Computed values

Q: What does r2SCAN with semicore states give for an O atom (bonded to 2 In and 1 Ga at 1.84 to 2.14 Å) in amorphous InGaZnO_x (In/Ga/Zn molar ratio 4/2/3) (quenched, defect-free, sample ID 2) (remark: such values missed their lab check; a learned potential made the glass; the sign means little, as η is near 1)?
A: The oxygen-17 quadrupolar coupling C_Q is -3.37 MHz.

Q: What does rev-vdW-DF2 give for an adlayer of dmbd on Ru(0001) (1.59 nm² cell, dmbd: 2,3-dimethylbutadiene)?
A: The WF at 2.5 per nm² is 3.55 eV and the adsorbate Bader charge, averaged over the adlayer, at 2.5 adsorbates/nm² is -0.63 e.

Q: What does r2SCAN+rVV10 give for the reaction Si-CH3 + NH3 → Si-NH2 + CH4 of one molecule with one Si-CH3 bond in Si₂₂C₂₂O₃₃H₆₆ supercell representing low-k OSG (SiCOH) with one terminal methyl per Si (scission of a representative 1.84 Å bond, with 3 O and 1 C around the attacked silicon and 3 H and 1 Si around the leaving carbon, whose other bonds lie 109°, 111° and 113° from it) (remark: the glass is a bond-switching model)?
A: The computed Γ-point band gap of the cell before the molecule is introduced is 5.89 eV, the computed reactant-state energy gap of the cell at the Gamma point (molecule alongside) is 5.47 eV, the computed zone-center band gap of the transition-state supercell is 3.88 eV and the computed Γ-point electronic gap of the cell in the reaction's final state is 5.45 eV.

Task: estimate the ωB97M-V/SMD//B3LYP-D4 with no outer waters result for aqueous [Ru(NH3)4(OH)(H2O)]⁺ (octahedral, singlet).
Answer: HOMO energy -7.167 eV, E_LUMO (possibly a diffuse state) 0.684 eV, continuum solvation free energy ΔG_solv -301.1 kJ/mol and μ (center-of-mass origin) 10.04 D

Task: estimate the ωB97M-V//ωB97X-D3(BJ) result for the gas-phase dissociation SnH(OMe)3⁻ → Sn(OMe)3⁻ + H (remark: not checked against measurements).
Answer: dissociation energy at 0 K 0.56 eV

Q: What does optB86b-vdW on r2SCAN geometries give for a tin-for-silicon substitution (Sn(Si)) in pentatitanium trisilicide [P6₃/mcm] (remark: not checked against measurements)?
A: The heat of solution of tin (references: bulk Sn and bulk Si) is 1.45 eV.

Task: estimate the PBE0-D3(BJ)//ωB97X-D3(BJ) result for the gas-phase dissociation BH2(CO) → BH(CO) + H (remark: not checked against measurements).
Answer: D_0 3.69 eV

Q: What does RPBE give for molybdenum disilicide [I4/mmm] (C11b, (110) biaxial tension, in-plane ε_1 = ε_2, out-of-plane σ_3 = 0) (remark: past the first instability in r2SCAN)?
A: The average biaxial true stress at 10% equibiaxial strain is 28.5 GPa, the average biaxial true stress at 12% equibiaxial strain is 30.1 GPa, the average biaxial true stress at 14% equibiaxial strain is 30.9 GPa, the average biaxial true stress at 16% equibiaxial strain is 30.6 GPa and the average biaxial true stress at 18% equibiaxial strain is 28.8 GPa.

Task: estimate the r2SCAN+rVV10 result for the band of the Si-O stretch of OH bonded to Si (mixed with the motion of the slab's own bonds; 3 modes per cell) on amorphous SiO2 with 4.1 OH per nm² (1.5 nm² cell) (remark: one small patch, and a learned potential made the glass).
Answer: average length of the bonds undergoing the stretching vibration 1.626 Å, bond-parallel Cartesian force constant k_∥ between the two bonded atoms 27.1 eV/Å² and contribution of the assigned motion to the band 49 %

Task: estimate the HSE06 on r2SCAN geometries result for an O atom (bonded to 1 In, 1 Ga and 1 Zn at 1.80 to 2.08 Å) in amorphous InGaZnO_x (In/Ga/Zn molar ratio 2/2/1) (quenched, defect-free, sample ID 2) (remark: such values missed their lab check; a learned potential made the glass).
Answer: oxygen-17 quadrupolar coupling C_Q 5.24 MHz

Task: estimate the DD-RSH-CAM result for ruthenium in an interstitial position (Ruᵢ) in indium phosphide.
Answer: shortest Ru–P separation, defect charge +2 2.46 Å, shortest Ru–P separation, defect charge +1 2.34 Å and shortest Ru–P separation, defect charge 0 2.38 Å

Task: estimate the GGA-PBEsol result for wurtzite GaN with La on 8.33% of the cation sites ((0001) film at +2% biaxial strain, one quasi-random Ga44La4N48 cell, uniform polarization reversal through the layered hexagonal structure) (remark: the same calculation in r2SCAN+rVV10 missed its lab check; real films switch at far lower fields).
Answer: homogeneous-switching coercive field from the path's steepest slope, forward 33.8 MV/cm and intrinsic coercive field from max. dE/dP along the path, backward switching 33.6 MV/cm

Q: What does DD-PBE0 on HSE06 geometries give for a fluorine–fluorine defect pair (F(O)–F(O)) in monoclinic hafnium oxide (defect charge -1, S = 1/2, O positions (3 × Hf, d_avg = 2.08 Å) and (3 × Hf, d_avg = 2.08 Å), ~C1 point symmetry)?
A: The total net spin on fluorine atoms is 0.03 electrons, the total net spin on hafnium atoms is 0.66 electrons and the total net spin on oxygen atoms is 0.32 electrons.

Task: estimate the LAK on r2SCAN geometries result for an In atom (bonded to 6 O; 3.46 Å from the defect) at interstitial H (charge -1; as a hydroxyl; nearest metals Zn at 2.5 Å, Zn at 2.5 Å, Zn at 2.5 Å, Ga at 3.2 Å and Ga at 3.2 Å) in amorphous InGaZnO_x (In/Ga/Zn molar ratio 1/2/1) (remark: such values missed their lab check, which had only other elements; a learned potential made the glass; metals trap two of the electrons, and in HSE06 such forms are almost never as stable as charge +1; includes a lasting rearrangement of the glass).
Answer: QCC C_Q for In-115 -187 MHz

Q: What does DD-RSH-CAM give for a carbon-for-yttrium substitution (C(Y)) in YAG (YAG)?
A: The shortest C–O separation, defect charge +1 is 1.26 Å, the displacement of C from the lattice site in charge state +1 is 1.62 Å, the shortest C–O separation, defect charge 0 is 1.35 Å, the displacement of C from the lattice site in charge state 0 is 1.36 Å, the shortest C–O separation, defect charge -1 is 1.35 Å and the displacement of C from the lattice site in charge state -1 is 0.90 Å.

Task: estimate the DFT-LDA result for Ruddlesden-Popper Sr2HfO4 (stress-free, space group P42/ncm, the ideal Ruddlesden-Popper cell's axes a ≤ b) (remark: the same calculation in PBEsol on the r2SCAN+rVV10 structure missed its lab check).
Answer: optical relative permittivity parallel to a 4.12, b-axis optical permittivity 4.12 and ε_∞ (E ∥ c) 4.09

Task: estimate the LDA on rescaled PBEsol geometries result for the loosely packed step along the [11-2] direction on the (111) facet of copper [Fm-3m] (unreconstructed, monatomic step, from vicinal (243), terrace width 7.6 Å) (remark: the same calculation in r2SCAN+rVV10 missed its lab check).
Answer: formation energy per step-edge period 660 meV and step formation energy β per unit length 152.8 meV/Å

Q: What does HSE06 ΔSCF on r2SCAN geometries give for a lead-for-aluminum substitution (Pb(Al)) in alpha-alumina (charge +1, atom: Al with 6 O at 1.84 to 2.02 Å, 2.9 Å from the defect) (remark: such values missed their lab check, which had only other elements)?
A: The Al 2p BE shift vs. pristine crystal is 0.53 eV.

Task: estimate the ωB97M-V//ωB97X-D3(BJ) result for the gas-phase dissociation InCl(AsH3) → InCl + AsH3 (remark: not checked against measurements).
Answer: D_0 0.14 eV

Task: estimate the r²SCAN result for an In atom (bonded to 6 O; 3.94 Å from the defect) at an O vacancy (charge 0; the missing O was bonded to 3 In and 1 Zn; nearest metals In at 1.7 Å, Zn at 1.7 Å, In at 2.3 Å, In at 2.6 Å and Ga at 3.6 Å) in InGaZnO₄ in the amorphous phase (remark: not checked against measurements; a learned potential made the glass; with the core hole its sign may differ).
Answer: ΔE_B(In 1s, initial state) with respect to the pristine-film In average 0.02 eV and change in the atom's initial-state In 1s binding energy on introducing the defect -0.03 eV

Q: What does RPBE//rev-vdW-DF2 give for CH₂C(CH₂)N adsorbed on the Si-terminated TaSi₂(10-12) surface (remark: the same calculation in rev-vdW-DF2 missed its lab check)?
A: The formation energy relative to CH₄(g), NH₃(g) and H₂(g) is 3.84 eV.

Task: estimate the HSE06 on r2SCAN geometries result for an O atom (bonded to 1 In and 2 Ga; 3.48 Å from the defect) at an O vacancy holding one H (charge +1; as H on metal; the missing O was bonded to 1 In and 2 Ga; nearest metals Ga at 1.9 Å, In at 2.5 Å, Ga at 2.9 Å, Ga at 2.9 Å and Ga at 3.3 Å) in amorphous InGaZnO_x (In/Ga/Zn molar ratio 1/4/1) (remark: such values missed their lab check; a learned potential made the glass).
Answer: oxygen-17 quadrupolar coupling C_Q 3.92 MHz

Task: estimate the harmonic transition-state theory on rev-vdW-DF2 result for the dissociation step *Co(PF₂)(PF₃)₂ → *Co(PF₃)₂ + *PF₂ on the (110) facet of CoAl terminated by both Al and Co (remark: this method missed its lab check on barriers; the program warned about an electronic state; no saddle, as the path falls straight to the products).
Answer: log10(k_f/s⁻¹) at 200 °C 7.0, log10(k_f/s⁻¹) at 300 °C 8.0 and log10(k_f/s⁻¹) at 400 °C 8.7

Q: What does RPBE on r2SCAN+rVV10 geometries give for one cobalt atom on an unsupported 1T-HfSe₂ monolayer with two selenium vacancies, one on each side, at the closest possible distance (remark: the same calculation in r2SCAN+rVV10 missed its lab check; may not be converged; the empty opening is metastable)?
A: The E_sheet + E_free atom − E_sheet+atom at the most stable site is 4.38 eV, the E_TS (through-sheet penetration, free atom = 0) is -3.03 eV, the ΔE at the most stable site, relative to an adatom on the defect-free sheet is -1.47 eV and the E_TS for penetration vs. adatom on the pristine sheet is -0.12 eV.

Task: estimate the transition-state theory on HSE06-D3(BJ)//r2SCAN+rVV10 result for the ligand transfer F* + SiCl2(CH3)2 → Cl* + SiFCl(CH3)2, which hands Cl to a top Zr atom (originally bonded to 5 F and 3 O) on fluorinated monoclinic ZrO2(-111), with 18.0 F per nm² (1.33 nm² cell) (remark: r2SCAN+rVV10 missed its lab check on barriers; the products lie above the transition state; the starting site has a lower form; the surface is metastable, as it has a lower form).
Answer: log10 of the pseudo-first-order rate constant in s⁻¹ per free site, from the gas at 1 Torr and 150 °C -6.4, log10 of the pseudo-first-order rate constant in s⁻¹ per free site, from the gas at 1 Torr and 250 °C -5.1, log10 of the pseudo-first-order rate constant in s⁻¹ per free site, from the gas at 1 Torr and 350 °C -4.3, base-10 logarithm of the forward rate constant in s⁻¹ at 150 °C, with the adsorbed state as the initial state -2.7, base-10 logarithm of the forward rate constant in s⁻¹ at 250 °C, with the adsorbed state as the initial state 0.0 and base-10 logarithm of the forward rate constant in s⁻¹ at 350 °C, with the adsorbed state as the initial state 1.8

Task: estimate the HSE result for an O vacancy near the interface of HfO₂/SiO₂ on Si(001) (1.1 Å into the amorphous HfO2 from interface 2, the first interface of SiO2 with HfO2, at a site bonded to 3 Hf, Fermi level at the VBM of Si, against O2 molecules) (remark: one site in one model; not converged with the cell's size; a lower structure may be missing; not checked against measurements).
Answer: ΔE_f, charge state +2 4.73 eV

Task: estimate the ωB97M-V//ωB97X-D3(BJ) result for gas-phase fragmentation of the SiHBr₂I⁻ anion to SiHBrI⁻ and atomic bromine (remark: not checked against measurements).
Answer: dissociation energy at 0 K 2.19 eV

Q: What does rev-vdW-DF2//r2SCAN+rVV10 give for the reaction O-[C4H12NSi]* + MoCl5 → O-MoCl4* + [C4H12NSi]Cl at a full inhibitor layer of bis(dimethylamino)dimethylsilane (bound by SiMe2(NMe2)2 + H* → SiC4H12N* + C2H7N; 1.9 per nm²) on disordered RuO₂ layer on Ru(0001), with 3.8 OH per nm² (a model of ruthenium's native oxide) (lateral cell area: 1.57 nm²) (remark: not checked against measurements; a structure isn't fully relaxed; from a constrained structure, not a true saddle; its electronic state is in doubt; one patch of a glass that a learned potential made; the true top may be higher)?
A: The apparent activation energy relative to the separated reactants is 1.82 eV.

Task: estimate the r²SCAN result for wurtzite ZnO with Se on 4.17% of the anion sites (stress-free, Zn48O46Se2 cell, single domain) (remark: not checked against measurements).
Answer: piezoelectric stress coefficient e33 1.23 C m⁻², piezoelectric stress coefficient e31 -0.59 C m⁻², piezoelectric stress coefficient e15 -0.47 C m⁻² and effective piezoelectric stress coefficient e31,f of a clamped film -1.20 C m⁻²

Q: What does HSE give for an O atom (bonded to 2 Zr at 2.04 to 2.18 Å and 1 Hf at 2.12 Å; 5.8 Å into the orthorhombic Hf0.5Zr0.5O2 from the interface) in a stack of orthorhombic Hf0.5Zr0.5O2(100) on amorphous Al2O3 (remark: one small model of the interface; the alloy is an ordered stand-in)?
A: The ground-state O partial charge from intrinsic atomic orbitals is -0.80 e.

Q: What does r2SCAN+rVV10 give for the reaction Si2Cl6(g) → Si2Cl5* + Cl* (dissociative adsorption) at two neighbouring rebonded atoms at a step's foot (bare Si and bare Si) on Si(001)-(2×1) with SB steps having rebonded edges and H passivation away from the reaction site (4.73 nm² slab cell) (remark: the saddle covers only part of the step)?
A: The TS distance between the two Si atoms that become bonded is 2.95 Å, the TS distance between the Cl and Si atoms that become bonded is 3.87 Å, the TS bond length of the Si–Cl bond that is cleaved is 2.08 Å and the lower bound on the imaginary vibrational wavenumber of the transition state is 36 1/cm.

Q: What does LAK on r2SCAN geometries give for an O atom (of a hydroxyl; neighbours Ga at 1.92 Å (which has 4 O), Zn at 2.01 Å (4 O), Zn at 2.18 Å (4 O); H at 0.985 Å; 0.98 Å from the defect) at interstitial H (charge +1; as a hydroxyl; nearest metals Ga at 2.4 Å, Zn at 2.5 Å, Ga at 2.7 Å, Ga at 2.8 Å and Zn at 2.8 Å) in amorphous Ga-Zn mixed oxide with a molar Ga-to-Zn ratio of 2:1 (remark: such values missed their lab check; a learned potential made the glass)?
A: The oxygen-17 quadrupolar coupling C_Q is -5.40 MHz and the EFG tensor asymmetry is 0.74.